crystal & symmetry & theory & K$_0$ [GPa] \\
\hline
TiV$_2$Ir & F$\bar{4}$3m & PET-OMat-S (machine-learned potential) & 202 \\
Y$_2$Ni$_4$GeAs$_3$ & P$\bar{4}$m2 & GGA-PBEsol & 139 \\
Au$_8$Ag$_2$InGa & C2/m & PET-MAD-S 1.6 (machine-learned potential) & 103 \\
Y3GeTe2 & C2/m & PET-OMat-S (machine-learned potential) & 59 \\
NiAgSe$_3$ & C2/m & GGA-PBEsol & 90 \\
HfZrIrW$_3$ & R3m & GGA-PBEsol & 242 \\
ordered Hg$_{0.5}$Zn$_{0.5}$S & I$\bar{4}$2d & r²SCAN & 68 \\
In$_5$AlAs$_3$Sb$_3$ & Amm2 & SevenNet-l3i5 (machine-learned potential) & 40 \\
MgGa2Se2Te2 & C2 & GGA-PBEsol & 33 \\
Ba$_2$LiAg$_3$In$_2$Ge$_2$ & Pmm2 & PET-OMat-S (machine-learned potential) & 43 \\
Mn$_2$CoAl$_2$B$_2$ & Cmmm & GGA-PBEsol & 220 \\
Ta10CoIr & C2/m & SevenNet-l3i5 (machine-learned potential) & 209 \\
Fe$_5$PtPd$_3$Ni & P4mm & GGA-PBEsol & 206 \\
Co$_2$Ni & I4/mmm & MEAM (force field) & 200 \\
Zr$_2$Si$_2$TeSe & P4mm & HSE & 60 \\
YScAgCu & F$\bar{4}$3m & SevenNet-l3i5 (machine-learned potential) & 70 \\